| formula | system | theory | remark | result |
|---|---|---|---|---|
| gaseous RuCp2 | name: bis(cyclopentadienyl)ruthenium | G0W0@ωB97X-D3(BJ)//ωB97X-D3(BJ) | not checked against measurements | binding energy of the occupied level numbered 7 from the HOMO, degenerate sets counted once 13.7 eV; binding energy of the occupied level numbered 8 from the HOMO, degenerate sets counted once 14.1 eV; binding energy of the occupied level numbered 9 from the HOMO, degenerate sets counted once 17.3 eV; binding energy of the occupied level numbered 10 from the HOMO, degenerate sets counted once 17.6 eV; binding energy of the occupied level numbered 11 from the HOMO, degenerate sets counted once 17.9 eV; binding energy of the occupied level numbered 12 from the HOMO, degenerate sets counted once 22.4 eV |
| gaseous Pt(C2H4)(CO)3 | name: tricarbonyl(ethylene)platinum | G0W0@ωB97X-D3(BJ)//ωB97X-D3(BJ) | not checked against measurements | binding energy of the occupied level numbered 7 from the HOMO, degenerate sets counted once 15.9 eV; binding energy of the occupied level numbered 8 from the HOMO, degenerate sets counted once 16.6 eV; binding energy of the occupied level numbered 9 from the HOMO, degenerate sets counted once 16.7 eV; binding energy of the occupied level numbered 10 from the HOMO, degenerate sets counted once 19.0 eV; binding energy of the occupied level numbered 11 from the HOMO, degenerate sets counted once 19.2 eV; binding energy of the occupied level numbered 12 from the HOMO, degenerate sets counted once 20.0 eV |
| gaseous ReBr4 | name: rhenium tetrabromide | G0W0@ωB97X-D3(BJ)//ωB97X-D3(BJ) | not checked against measurements | binding energy of the occupied level numbered 7 from the HOMO, degenerate sets counted once 11.7 eV; binding energy of the occupied level numbered 8 from the HOMO, degenerate sets counted once 11.8 eV; binding energy of the occupied level numbered 9 from the HOMO, degenerate sets counted once 11.9 eV; binding energy of the occupied level numbered 10 from the HOMO, degenerate sets counted once 12.3 eV; binding energy of the occupied level numbered 11 from the HOMO, degenerate sets counted once 12.5 eV; binding energy of the occupied level numbered 12 from the HOMO, degenerate sets counted once 12.9 eV |
| gaseous HOCO | name: hydroxyformyl radical | G0W0@ωB97X-D3(BJ)//ωB97X-D3(BJ) | not checked against measurements | binding energy of the occupied level numbered 7 from the HOMO, degenerate sets counted once 18.1 eV; binding energy of the occupied level numbered 8 from the HOMO, degenerate sets counted once 21.6 eV; binding energy of the occupied level numbered 9 from the HOMO, degenerate sets counted once 22.1 eV; binding energy of the occupied level numbered 10 from the HOMO, degenerate sets counted once 33.2 eV; binding energy of the occupied level numbered 11 from the HOMO, degenerate sets counted once 35.4 eV |
| gaseous IrCp(CO)(NH3) | name: ammine(carbonyl)(cyclopentadienyl)iridium | G0W0@ωB97X-D3(BJ)//ωB97X-D3(BJ) | not checked against measurements | binding energy of the occupied level numbered 7 from the HOMO, degenerate sets counted once 12.9 eV; binding energy of the occupied level numbered 8 from the HOMO, degenerate sets counted once 13.4 eV; binding energy of the occupied level numbered 9 from the HOMO, degenerate sets counted once 13.8 eV; binding energy of the occupied level numbered 10 from the HOMO, degenerate sets counted once 13.9 eV; binding energy of the occupied level numbered 11 from the HOMO, degenerate sets counted once 14.0 eV; binding energy of the occupied level numbered 12 from the HOMO, degenerate sets counted once 14.4 eV |
| gaseous AsH(NEt2)2 | name: bis(diethylamino)arsine | G0W0@ωB97X-D3(BJ)//ωB97X-D3(BJ) | - | binding energy of the occupied level numbered 7 from the HOMO, degenerate sets counted once 12.6 eV; binding energy of the occupied level numbered 8 from the HOMO, degenerate sets counted once 12.6 eV; binding energy of the occupied level numbered 9 from the HOMO, degenerate sets counted once 13.1 eV; binding energy of the occupied level numbered 10 from the HOMO, degenerate sets counted once 13.4 eV; binding energy of the occupied level numbered 11 from the HOMO, degenerate sets counted once 14.2 eV; binding energy of the occupied level numbered 12 from the HOMO, degenerate sets counted once 14.4 eV |
| gaseous Ru(EtCp)Et(CO)2 | name: dicarbonyl(ethyl)(ethylcyclopentadienyl)ruthenium | G0W0@ωB97X-D3(BJ)//ωB97X-D3(BJ) | not checked against measurements | binding energy of the occupied level numbered 7 from the HOMO, degenerate sets counted once 12.0 eV; binding energy of the occupied level numbered 8 from the HOMO, degenerate sets counted once 12.4 eV; binding energy of the occupied level numbered 9 from the HOMO, degenerate sets counted once 12.8 eV; binding energy of the occupied level numbered 10 from the HOMO, degenerate sets counted once 13.6 eV; binding energy of the occupied level numbered 11 from the HOMO, degenerate sets counted once 14.1 eV; binding energy of the occupied level numbered 12 from the HOMO, degenerate sets counted once 14.5 eV |
| gaseous AlHCl | name: chlorohydridoaluminium | G0W0@ωB97X-D3(BJ)//ωB97X-D3(BJ) | not checked against measurements | binding energy of the occupied level numbered 7 from the HOMO, degenerate sets counted once 15.0 eV; binding energy of the occupied level numbered 8 from the HOMO, degenerate sets counted once 24.9 eV |
| gaseous SeF | name: selenium monofluoride | G0W0@ωB97X-D3(BJ)//ωB97X-D3(BJ) | not checked against measurements | binding energy of the occupied level numbered 7 from the HOMO, degenerate sets counted once 16.3 eV; binding energy of the occupied level numbered 8 from the HOMO, degenerate sets counted once 16.5 eV; binding energy of the occupied level numbered 9 from the HOMO, degenerate sets counted once 22.2 eV; binding energy of the occupied level numbered 10 from the HOMO, degenerate sets counted once 23.1 eV; binding energy of the occupied level numbered 11 from the HOMO, degenerate sets counted once 37.1 eV |
| gaseous Ir(C2H4)2 | name: bis(ethylene)iridium | G0W0@ωB97X-D3(BJ)//ωB97X-D3(BJ) | not checked against measurements | binding energy of the occupied level numbered 7 from the HOMO, degenerate sets counted once 9.3 eV; binding energy of the occupied level numbered 8 from the HOMO, degenerate sets counted once 10.3 eV; binding energy of the occupied level numbered 9 from the HOMO, degenerate sets counted once 12.1 eV; binding energy of the occupied level numbered 10 from the HOMO, degenerate sets counted once 12.9 eV; binding energy of the occupied level numbered 11 from the HOMO, degenerate sets counted once 14.5 eV; binding energy of the occupied level numbered 12 from the HOMO, degenerate sets counted once 15.2 eV |
| gaseous ZrCl4(py) | name: tetrachloro(pyridine)zirconium | G0W0@ωB97X-D3(BJ)//ωB97X-D3(BJ) | not checked against measurements | binding energy of the occupied level numbered 7 from the HOMO, degenerate sets counted once 12.0 eV; binding energy of the occupied level numbered 8 from the HOMO, degenerate sets counted once 12.3 eV; binding energy of the occupied level numbered 9 from the HOMO, degenerate sets counted once 12.7 eV; binding energy of the occupied level numbered 10 from the HOMO, degenerate sets counted once 12.9 eV; binding energy of the occupied level numbered 11 from the HOMO, degenerate sets counted once 13.1 eV; binding energy of the occupied level numbered 12 from the HOMO, degenerate sets counted once 14.1 eV |
| gaseous HfF4(thf) | name: tetrafluoro(tetrahydrofuran)hafnium | G0W0@ωB97X-D3(BJ)//ωB97X-D3(BJ) | not checked against measurements | binding energy of the occupied level numbered 7 from the HOMO, degenerate sets counted once 14.3 eV; binding energy of the occupied level numbered 8 from the HOMO, degenerate sets counted once 14.5 eV; binding energy of the occupied level numbered 9 from the HOMO, degenerate sets counted once 15.1 eV; binding energy of the occupied level numbered 10 from the HOMO, degenerate sets counted once 15.5 eV; binding energy of the occupied level numbered 11 from the HOMO, degenerate sets counted once 15.5 eV; binding energy of the occupied level numbered 12 from the HOMO, degenerate sets counted once 16.1 eV |
| gaseous ReBr | name: rhenium monobromide | G0W0@ωB97X-D3(BJ)//ωB97X-D3(BJ) | not checked against measurements; a ground state's spin is unsure | binding energy of the occupied level numbered 7 from the HOMO, degenerate sets counted once 11.9 eV; binding energy of the occupied level numbered 8 from the HOMO, degenerate sets counted once 12.8 eV; binding energy of the occupied level numbered 9 from the HOMO, degenerate sets counted once 22.7 eV; binding energy of the occupied level numbered 10 from the HOMO, degenerate sets counted once 23.3 eV |
| gaseous MoMe | name: methylmolybdenum | G0W0@ωB97X-D3(BJ)//ωB97X-D3(BJ) | not checked against measurements | binding energy of the occupied level numbered 7 from the HOMO, degenerate sets counted once 21.0 eV |
| gaseous V(SH) | name: (sulfanyl)vanadium | G0W0@ωB97X-D3(BJ)//ωB97X-D3(BJ) | not checked against measurements | binding energy of the occupied level numbered 7 from the HOMO, degenerate sets counted once 10.1 eV; binding energy of the occupied level numbered 8 from the HOMO, degenerate sets counted once 12.9 eV; binding energy of the occupied level numbered 9 from the HOMO, degenerate sets counted once 13.1 eV; binding energy of the occupied level numbered 10 from the HOMO, degenerate sets counted once 20.9 eV |
| gaseous [CuBr]2 | name: copper monobromide dimer | G0W0@ωB97X-D3(BJ)//ωB97X-D3(BJ) | not checked against measurements | binding energy of the occupied level numbered 7 from the HOMO, degenerate sets counted once 10.4 eV; binding energy of the occupied level numbered 8 from the HOMO, degenerate sets counted once 11.0 eV; binding energy of the occupied level numbered 9 from the HOMO, degenerate sets counted once 11.1 eV; binding energy of the occupied level numbered 10 from the HOMO, degenerate sets counted once 11.5 eV; binding energy of the occupied level numbered 11 from the HOMO, degenerate sets counted once 12.2 eV; binding energy of the occupied level numbered 12 from the HOMO, degenerate sets counted once 12.5 eV |